Computed values

1. L12 TiAl3 (space group Pm-3m): DFT-PBE (remark: doubtful: the cell and its end members may not have kept one structure) mixing energy relative to Al and Ti in the Fm-3m structure -387.2 meV per atom